Crystal & Space group & Functional & Result \\
\hline
K2Bi(BO3)(CO3) & R-3m & HSE06 & computed least direct gap 4.62 eV \\
La$_{12}$BiCuMg$_{5}$Pt$_{5}$O$_{36}$ & P-1 & r2SCAN & formation energy -2.7 eV per atom \\
Sc$_{24}$GeTe$_{11}$S$_{24}$ & Pmmm & HSEsol & density 3.79 g/cm³; energy above competing phases 67 meV/atom \\
barium indium aluminum oxide (Ba$_{2}$InAlO$_{5}$) & P-6m2 & HSE06 & computed band gap 3.8 eV \\